{"formula": "AlN (P63mc) with C on 6.25% of the Al sites (3.0×10²¹ cm⁻³)", "case": "periodic array of neutral dopants, at the undoped r2SCAN lattice, site symmetry m, no spin-orbit coupling", "xc": "TASK on r²SCAN geometries", "remark": "not checked against measurements", "calculated centre of gravity of the lowest majority-spin impurity band in the gap above the valence-band edge [eV]": 0.54, "calculated lowest majority-spin in-gap impurity band, lower edge relative to the valence band maximum [eV]": 0.19, "calculated upper band edge of the lowest majority-channel dopant band within the bandgap, referenced to the VBM [eV]": 0.72, "occupation of the lowest in-gap majority-spin impurity band [%]": 100, "share on C of the lowest majority-spin impurity band in the gap [%]": 2, "C-neighbor weight of the lowest impurity band in the majority-spin gap [%]": 66}
{"formula": "MgZnO₂ (Pmc21) with W replacing 6.25% of the Zn atoms, i.e. 1.3×10²¹ W atoms per cm³", "case": "ordered alloy, periodic array of neutral dopants, at the undoped r2SCAN lattice, site symmetry 1, no spin-orbit coupling", "xc": "r²SCAN", "remark": "not checked against measurements; another form is close in energy, and other methods may prefer it", "calculated centre of gravity of the lowest majority-spin impurity band in the gap above the valence-band edge [eV]": 1.84, "calculated lowest majority-spin in-gap impurity band, lower edge relative to the valence band maximum [eV]": 1.60, "calculated upper band edge of the lowest majority-channel dopant band within the bandgap, referenced to the VBM [eV]": 1.95, "occupation of the lowest in-gap majority-spin impurity band [%]": 100, "share on W of the lowest majority-spin impurity band in the gap [%]": 54, "W-neighbor weight of the lowest impurity band in the majority-spin gap [%]": 19}
{"formula": "C-substituted InAlP₂ (P-4m2, 12.5% of the Al sublattice, dopant concentration 1.4×10²¹ cm⁻³)", "case": "ordered alloy, periodic array of neutral dopants, at the undoped r2SCAN lattice, site symmetry m, no spin-orbit coupling", "xc": "r²SCAN", "remark": "not checked against measurements; another form is close in energy, and other methods may prefer it; the valence band edge is ill-defined", "calculated centre of gravity of the lowest majority-spin impurity band in the gap above the valence-band edge [eV]": 0.47, "calculated lowest majority-spin in-gap impurity band, lower edge relative to the valence band maximum [eV]": 0.32, "calculated upper band edge of the lowest majority-channel dopant band within the bandgap, referenced to the VBM [eV]": 0.58, "occupation of the lowest in-gap majority-spin impurity band [%]": 100, "share on C of the lowest majority-spin impurity band in the gap [%]": 28, "C-neighbor weight of the lowest impurity band in the majority-spin gap [%]": 27}